DFT results

At the vdW-DF-cx level, GeZrO3 in R3m shows a volume of 14.3 Å³/atom.